Computed values

crystal & case & method & remark & result \\
\hline
Cl diffusion along the coincidence interface of Mo(001) with TiN(001) & matched at 8:9 surface cells, rotated by 45°, TiN strained by -0.7% and -0.7% & RPBE & the same calculation in r2SCAN missed its lab check; an idealized interface & activation energy including any defect formation (along [010]) 2.28 eV; activation energy including any defect formation (along [-100]) 2.28 eV; activation energy in the easiest direction minus the bulk's -0.72 eV; activation energy in the easiest direction minus the bulk's, plus the segregation energy -3.63 eV \\
S diffusion in Mo (bulk) & - & RPBE & the same calculation in r2SCAN missed its lab check & activation energy including any defect formation 2.74 eV \\
Cl diffusion along the Σ19 (331)[1-10] symmetric tilt grain boundary in fcc Cu & - & r²SCAN & this method missed its lab check & activation energy including any defect formation (along [1-10]) 0.93 eV; activation energy including any defect formation (along [11-6]) 1.10 eV; activation energy in the easiest direction minus the bulk's -0.52 eV; activation energy in the easiest direction minus the bulk's, plus the segregation energy -1.54 eV \\
O solute diffusion in the bcc W lattice & - & r²SCAN & this method missed its lab check & activation energy including any defect formation 0.17 eV \\
Pd diffusing along the Cu(111)/TiN(111) CSL interface (N termination) & matched at 4:3 surface cells, rotated by 30°, TiN strained by -2.4% and -2.4% & PBEsol & the same calculation in r2SCAN missed its lab check; an idealized interface & activation energy including any defect formation (along [-101]) 1.71 eV; activation energy including any defect formation (along [1-21]) 1.71 eV; activation energy in the easiest direction minus the bulk's -0.50 eV; activation energy in the easiest direction minus the bulk's, plus the segregation energy -0.52 eV \\
Cu diffusion along the Σ11 (113)[1-10] symmetric tilt grain boundary in fcc Al & - & RPBE & the same calculation in r2SCAN missed its lab check & activation energy including any defect formation (along [1-10]) 0.91 eV; activation energy including any defect formation (along [33-2]) 1.10 eV; activation energy in the easiest direction minus the bulk's -0.23 eV; activation energy in the easiest direction minus the bulk's, plus the segregation energy -0.29 eV \\
interphase-boundary diffusion of Ti along coincidence-matched Mo(110)/β-Si$_3$N$_4$(0001) & matched at 15:2 surface cells, rotated by 19.5°, Si3N4 strained by 3.6% and 1.5% & PBEsol & the same calculation in r2SCAN missed its lab check; an idealized interface & activation energy including any defect formation (along [-111]) 3.97 eV; activation energy including any defect formation (along [1-12]) 3.97 eV; activation energy in the easiest direction minus the bulk's -0.42 eV; activation energy in the easiest direction minus the bulk's, plus the segregation energy -1.01 eV \\
Si diffusion along the (11$\bar{2}$1)[1$\bar{1}$00] symmetric tilt grain boundary in hcp Ru & - & RPBE & the same calculation in r2SCAN missed its lab check & activation energy including any defect formation (along [1-100]) 2.87 eV; activation energy including any defect formation (along [11-2-6]) 2.93 eV; activation energy in the easiest direction minus the bulk's -1.15 eV; activation energy in the easiest direction minus the bulk's, plus the segregation energy -1.86 eV \\
Al diffusion in Ir (bulk) & - & PBEsol & the same calculation in r2SCAN missed its lab check & activation energy including any defect formation 4.45 eV \\
Ta diffusing along the Rh(111)/TiN(111) CSL interface (N termination) & matched at 16:13 surface cells, rotated by 13.9°, TiN strained by -0.4% and -0.4% & PBEsol & the same calculation in r2SCAN missed its lab check; an idealized interface & activation energy including any defect formation (along [-101]) 3.12 eV; activation energy including any defect formation (along [1-21]) 3.12 eV; activation energy in the easiest direction minus the bulk's -0.93 eV; activation energy in the easiest direction minus the bulk's, plus the segregation energy -2.12 eV \\
Th diffusion along the coincidence interface of Ir(111) with bcc Ta(110) & matched at 6:5 surface cells, rotated by 19.5°, Ta strained by 0.8% and -1.3% & PBEsol & the same calculation in r2SCAN missed its lab check; an idealized interface; may depend on the cell's width & activation energy including any defect formation (along [-101]) 2.55 eV; activation energy including any defect formation (along [1-21]) 2.55 eV; activation energy in the easiest direction minus the bulk's -0.83 eV; activation energy in the easiest direction minus the bulk's, plus the segregation energy -1.57 eV \\
As diffusion in Rh (bulk) & - & r²SCAN & this method missed its lab check & activation energy including any defect formation 2.74 eV \\